Computed values

crystal & space group & functional & phonon-limited resistivity at 300 K [μΩ cm] \\
\hline
Ti2ZnAl3 & P63/mmc & r²SCAN & 37.9 \\
Hf$_4$GaSnN$_2$ (hafnium gallium tin nitride) & P$\bar{6}$m2 & r²SCAN & 24.4 \\
Ta$_5$NbC$_3$ (tantalum niobium carbide) & P3m1 & PBEsol & 16.9 \\
PdNiSi (palladium nickel silicide) & P4/nmm & PBEsol & 10.0 \\